First-principles data

Cd2AuGaTe4 in I-42m, No. 121, temperature: 300 / r2SCAN+rVV10 / lattice thermal conductivity in its best direction at 300 K by the Boltzmann equation in r2SCAN 0.65 W/(m K) / mean lattice thermal conductivity with one isotope of each element at 300 K by the Boltzmann equation in r2SCAN 0.63 W/(m K) / share of the heat-carrying phonons' scattering that is by four-phonon collisions at 300 K by the Boltzmann equation in r2SCAN 37.6 % / free path beyond which half of the heat is carried at 300 K by the Boltzmann equation in r2SCAN 9.6 nm / lattice thermal conductivity along a at 300 K by the Boltzmann equation in r2SCAN 0.65 W/(m K) / lattice thermal conductivity along b at 300 K by the Boltzmann equation in r2SCAN 0.65 W/(m K)
BeCdSi2P4 in I-4, No. 82, temperature: 300 / DFT-r2SCAN / lattice thermal conductivity in its best direction at 300 K by the Boltzmann equation in r2SCAN 20.73 W/(m K) / mean lattice thermal conductivity with one isotope of each element at 300 K by the Boltzmann equation in r2SCAN 21.31 W/(m K) / share of the heat-carrying phonons' scattering that is by four-phonon collisions at 300 K by the Boltzmann equation in r2SCAN 5.7 % / free path beyond which half of the heat is carried at 300 K by the Boltzmann equation in r2SCAN 226.0 nm / lattice thermal conductivity along a at 300 K by the Boltzmann equation in r2SCAN 20.73 W/(m K) / lattice thermal conductivity along b at 300 K by the Boltzmann equation in r2SCAN 20.73 W/(m K)
NbSeBr3 in P2/c, No. 13 / r2SCAN+rVV10 / lattice thermal conductivity in its best direction at 300 K by the Boltzmann equation in r2SCAN 1.64 W/(m K)
LaNdRhIrO6 in Cm, No. 8, temperature: 300 / DFT-r2SCAN / lattice thermal conductivity in its best direction at 300 K by the Boltzmann equation in r2SCAN 27.22 W/(m K) / mean lattice thermal conductivity with one isotope of each element at 300 K by the Boltzmann equation in r2SCAN 18.67 W/(m K) / share of the heat-carrying phonons' scattering that is by four-phonon collisions at 300 K by the Boltzmann equation in r2SCAN 3.6 % / free path beyond which half of the heat is carried at 300 K by the Boltzmann equation in r2SCAN 45.8 nm / lattice thermal conductivity along a at 300 K by the Boltzmann equation in r2SCAN 13.09 W/(m K) / lattice thermal conductivity along b at 300 K by the Boltzmann equation in r2SCAN 27.22 W/(m K)
LiInSb4 in Pnma, No. 62, temperature: 300 / DFT-r2SCAN / lattice thermal conductivity in its best direction at 300 K by the Boltzmann equation in r2SCAN 1.96 W/(m K) / mean lattice thermal conductivity with one isotope of each element at 300 K by the Boltzmann equation in r2SCAN 0.96 W/(m K) / share of the heat-carrying phonons' scattering that is by four-phonon collisions at 300 K by the Boltzmann equation in r2SCAN 20.3 % / free path beyond which half of the heat is carried at 300 K by the Boltzmann equation in r2SCAN 12.5 nm / lattice thermal conductivity along a at 300 K by the Boltzmann equation in r2SCAN 0.53 W/(m K) / lattice thermal conductivity along b at 300 K by the Boltzmann equation in r2SCAN 1.96 W/(m K)
Tl2Ag2HgZn3As4Se12 in C2, No. 5, temperature: 300 / DFT-r2SCAN / lattice thermal conductivity in its best direction at 300 K by the Boltzmann equation in r2SCAN 0.29 W/(m K) / mean lattice thermal conductivity with one isotope of each element at 300 K by the Boltzmann equation in r2SCAN 0.28 W/(m K) / share of the heat-carrying phonons' scattering that is by four-phonon collisions at 300 K by the Boltzmann equation in r2SCAN 23.4 % / free path beyond which half of the heat is carried at 300 K by the Boltzmann equation in r2SCAN 2.0 nm / lattice thermal conductivity along a at 300 K by the Boltzmann equation in r2SCAN 0.29 W/(m K) / lattice thermal conductivity along b at 300 K by the Boltzmann equation in r2SCAN 0.28 W/(m K)
Cu2ZnTiTe4 in P-42m, No. 111, temperature: 300 / DFT-r2SCAN / lattice thermal conductivity in its best direction at 300 K by the Boltzmann equation in r2SCAN 5.06 W/(m K) / mean lattice thermal conductivity with one isotope of each element at 300 K by the Boltzmann equation in r2SCAN 5.16 W/(m K) / share of the heat-carrying phonons' scattering that is by four-phonon collisions at 300 K by the Boltzmann equation in r2SCAN 11.5 % / free path beyond which half of the heat is carried at 300 K by the Boltzmann equation in r2SCAN 88.0 nm / lattice thermal conductivity along a at 300 K by the Boltzmann equation in r2SCAN 5.06 W/(m K) / lattice thermal conductivity along b at 300 K by the Boltzmann equation in r2SCAN 5.06 W/(m K)
gadolinium sesquioxide (Gd2O3) in R-3c, No. 167, temperature: 300 / DFT-r2SCAN (remark: without scattering by spins) / lattice thermal conductivity in its best direction at 300 K by the Boltzmann equation in r2SCAN 10.87 W/(m K) / mean lattice thermal conductivity with one isotope of each element at 300 K by the Boltzmann equation in r2SCAN 10.37 W/(m K) / lattice thermal conductivity along a at 300 K by the Boltzmann equation in r2SCAN 10.87 W/(m K) / lattice thermal conductivity along b at 300 K by the Boltzmann equation in r2SCAN 10.87 W/(m K) / lattice thermal conductivity along c at 300 K by the Boltzmann equation in r2SCAN 9.14 W/(m K) [experiment: Gd2O3 (Ia-3): thermal conductivity = 0.1 W/(cm K)]
CdGa4ON4 in Cmc21, No. 36, temperature: 300 / DFT-r2SCAN / lattice thermal conductivity in its best direction at 300 K by the Boltzmann equation in r2SCAN 41.18 W/(m K) / mean lattice thermal conductivity with one isotope of each element at 300 K by the Boltzmann equation in r2SCAN 32.78 W/(m K) / share of the heat-carrying phonons' scattering that is by four-phonon collisions at 300 K by the Boltzmann equation in r2SCAN 7.3 % / free path beyond which half of the heat is carried at 300 K by the Boltzmann equation in r2SCAN 55.5 nm / lattice thermal conductivity along a at 300 K by the Boltzmann equation in r2SCAN 41.18 W/(m K) / lattice thermal conductivity along b at 300 K by the Boltzmann equation in r2SCAN 13.22 W/(m K)
Al4Si3O12 in C2/m, No. 12, temperature: 300 / DFT-r2SCAN / lattice thermal conductivity in its best direction at 300 K by the Boltzmann equation in r2SCAN 48.63 W/(m K) / mean lattice thermal conductivity with one isotope of each element at 300 K by the Boltzmann equation in r2SCAN 29.79 W/(m K) / share of the heat-carrying phonons' scattering that is by four-phonon collisions at 300 K by the Boltzmann equation in r2SCAN 2.7 % / free path beyond which half of the heat is carried at 300 K by the Boltzmann equation in r2SCAN 43.3 nm / lattice thermal conductivity along a at 300 K by the Boltzmann equation in r2SCAN 21.46 W/(m K) / lattice thermal conductivity along b at 300 K by the Boltzmann equation in r2SCAN 48.63 W/(m K)
MgCdSb2 in P212121, temperature: 300 / DFT-r2SCAN / lattice thermal conductivity in its best direction at 300 K by the Boltzmann equation in r2SCAN 2.03 W/(m K) / mean lattice thermal conductivity with one isotope of each element at 300 K by the Boltzmann equation in r2SCAN 1.87 W/(m K) / share of the heat-carrying phonons' scattering that is by four-phonon collisions at 300 K by the Boltzmann equation in r2SCAN 9.0 % / free path beyond which half of the heat is carried at 300 K by the Boltzmann equation in r2SCAN 112.8 nm / lattice thermal conductivity along a at 300 K by the Boltzmann equation in r2SCAN 2.03 W/(m K) / lattice thermal conductivity along b at 300 K by the Boltzmann equation in r2SCAN 1.69 W/(m K)
RbGaSi7P2 in P21/c, No. 14 / DFT-r2SCAN / lattice thermal conductivity in its best direction at 300 K by the Boltzmann equation in r2SCAN 8.64 W/(m K)
Mg2W3O8 in P63mc, No. 186, temperature: 300 / DFT-r2SCAN / lattice thermal conductivity in its best direction at 300 K by the Boltzmann equation in r2SCAN 23.90 W/(m K) / mean lattice thermal conductivity with one isotope of each element at 300 K by the Boltzmann equation in r2SCAN 20.14 W/(m K) / share of the heat-carrying phonons' scattering that is by four-phonon collisions at 300 K by the Boltzmann equation in r2SCAN 2.0 % / free path beyond which half of the heat is carried at 300 K by the Boltzmann equation in r2SCAN 104.5 nm / lattice thermal conductivity along a at 300 K by the Boltzmann equation in r2SCAN 23.90 W/(m K) / lattice thermal conductivity along b at 300 K by the Boltzmann equation in r2SCAN 23.90 W/(m K)
CaGa2AlON3 in P63mc, No. 186, temperature: 300 / DFT-r2SCAN / lattice thermal conductivity in its best direction at 300 K by the Boltzmann equation in r2SCAN 55.77 W/(m K) / mean lattice thermal conductivity with one isotope of each element at 300 K by the Boltzmann equation in r2SCAN 49.25 W/(m K) / share of the heat-carrying phonons' scattering that is by four-phonon collisions at 300 K by the Boltzmann equation in r2SCAN 3.0 % / free path beyond which half of the heat is carried at 300 K by the Boltzmann equation in r2SCAN 69.3 nm / lattice thermal conductivity along a at 300 K by the Boltzmann equation in r2SCAN 55.77 W/(m K) / lattice thermal conductivity along b at 300 K by the Boltzmann equation in r2SCAN 55.77 W/(m K)
ZnGeTeO6 in P312, No. 149 / DFT-r2SCAN / lattice thermal conductivity in its best direction at 300 K by the Boltzmann equation in r2SCAN 8.93 W/(m K)
spinel MgRh2O4 in Fd-3m, No. 227, temperature: 300 / DFT-r2SCAN / lattice thermal conductivity in its best direction at 300 K by the Boltzmann equation in r2SCAN 55.97 W/(m K) / mean lattice thermal conductivity with one isotope of each element at 300 K by the Boltzmann equation in r2SCAN 56.26 W/(m K) / share of the heat-carrying phonons' scattering that is by four-phonon collisions at 300 K by the Boltzmann equation in r2SCAN 2.6 % / free path beyond which half of the heat is carried at 300 K by the Boltzmann equation in r2SCAN 205.8 nm / lattice thermal conductivity along a at 300 K by the Boltzmann equation in r2SCAN 55.97 W/(m K) / lattice thermal conductivity along b at 300 K by the Boltzmann equation in r2SCAN 55.97 W/(m K)
Cu2ZnSnSe2S2 in Fmm2, No. 42 / DFT-r2SCAN / lattice thermal conductivity in its best direction at 300 K by the Boltzmann equation in r2SCAN 8.14 W/(m K)
Cu2MgGeTe4 in I-42m, No. 121, temperature: 300 / DFT-r2SCAN / lattice thermal conductivity in its best direction at 300 K by the Boltzmann equation in r2SCAN 6.84 W/(m K) / mean lattice thermal conductivity with one isotope of each element at 300 K by the Boltzmann equation in r2SCAN 6.53 W/(m K) / share of the heat-carrying phonons' scattering that is by four-phonon collisions at 300 K by the Boltzmann equation in r2SCAN 16.8 % / free path beyond which half of the heat is carried at 300 K by the Boltzmann equation in r2SCAN 105.9 nm / lattice thermal conductivity along a at 300 K by the Boltzmann equation in r2SCAN 6.84 W/(m K) / lattice thermal conductivity along b at 300 K by the Boltzmann equation in r2SCAN 6.84 W/(m K)
KNiF5 in P212121, No. 19, temperature: 300 / DFT-r2SCAN / lattice thermal conductivity in its best direction at 300 K by the Boltzmann equation in r2SCAN 1.19 W/(m K) / mean lattice thermal conductivity with one isotope of each element at 300 K by the Boltzmann equation in r2SCAN 0.87 W/(m K) / share of the heat-carrying phonons' scattering that is by four-phonon collisions at 300 K by the Boltzmann equation in r2SCAN 15.0 % / free path beyond which half of the heat is carried at 300 K by the Boltzmann equation in r2SCAN 6.9 nm / lattice thermal conductivity along a at 300 K by the Boltzmann equation in r2SCAN 0.72 W/(m K) / lattice thermal conductivity along b at 300 K by the Boltzmann equation in r2SCAN 0.70 W/(m K)
manganese germanium nitride (MnGeN2) in I-42d, No. 122, temperature: 300 / DFT-r2SCAN (remark: without scattering by spins) / lattice thermal conductivity in its best direction at 300 K by the Boltzmann equation in r2SCAN 65.04 W/(m K) / mean lattice thermal conductivity with one isotope of each element at 300 K by the Boltzmann equation in r2SCAN 56.77 W/(m K) / lattice thermal conductivity along a at 300 K by the Boltzmann equation in r2SCAN 49.25 W/(m K) / lattice thermal conductivity along b at 300 K by the Boltzmann equation in r2SCAN 49.25 W/(m K) / lattice thermal conductivity along c at 300 K by the Boltzmann equation in r2SCAN 65.04 W/(m K)
Cs5SnBi2P in P21/c, temperature: 300 / r2SCAN+rVV10 / lattice thermal conductivity in its best direction at 300 K by the Boltzmann equation in r2SCAN 0.27 W/(m K) / mean lattice thermal conductivity with one isotope of each element at 300 K by the Boltzmann equation in r2SCAN 0.25 W/(m K) / share of the heat-carrying phonons' scattering that is by four-phonon collisions at 300 K by the Boltzmann equation in r2SCAN 12.4 % / free path beyond which half of the heat is carried at 300 K by the Boltzmann equation in r2SCAN 15.9 nm / lattice thermal conductivity along a at 300 K by the Boltzmann equation in r2SCAN 0.22 W/(m K) / lattice thermal conductivity along b at 300 K by the Boltzmann equation in r2SCAN 0.26 W/(m K)
Cu2ZnSiTe4 in I-4, temperature: 300 / DFT-r2SCAN / lattice thermal conductivity in its best direction at 300 K by the Boltzmann equation in r2SCAN 7.74 W/(m K) / mean lattice thermal conductivity with one isotope of each element at 300 K by the Boltzmann equation in r2SCAN 7.83 W/(m K) / share of the heat-carrying phonons' scattering that is by four-phonon collisions at 300 K by the Boltzmann equation in r2SCAN 14.0 % / free path beyond which half of the heat is carried at 300 K by the Boltzmann equation in r2SCAN 127.5 nm / lattice thermal conductivity along a at 300 K by the Boltzmann equation in r2SCAN 7.74 W/(m K) / lattice thermal conductivity along b at 300 K by the Boltzmann equation in r2SCAN 7.74 W/(m K)
selenious anhydride (SeO2) in P42/mbc, No. 135 / r2SCAN+rVV10 / lattice thermal conductivity in its best direction at 300 K by the Boltzmann equation in r2SCAN 4.18 W/(m K)
ullmannite-type BiIrTe, temperature: 300 / r2SCAN+rVV10 / lattice thermal conductivity in its best direction at 300 K by the Boltzmann equation in r2SCAN 13.66 W/(m K) / mean lattice thermal conductivity with one isotope of each element at 300 K by the Boltzmann equation in r2SCAN 13.84 W/(m K) / share of the heat-carrying phonons' scattering that is by four-phonon collisions at 300 K by the Boltzmann equation in r2SCAN 3.4 % / free path beyond which half of the heat is carried at 300 K by the Boltzmann equation in r2SCAN 128.8 nm / lattice thermal conductivity along a at 300 K by the Boltzmann equation in r2SCAN 13.66 W/(m K) / lattice thermal conductivity along b at 300 K by the Boltzmann equation in r2SCAN 13.66 W/(m K)